Computed values

Formula, Space group, Case, Functional, Result
HfZr6N7, R-3m, at 3 GPa, PET-OMat-S (machine-learned potential), volume 11.9 Å³/atom
Y8InSb3Te4, R-3m, -, MACE-MPA-0 (machine-learned potential), lowest optical phonon at the zone centre (negative if imaginary) 52.12 cm⁻¹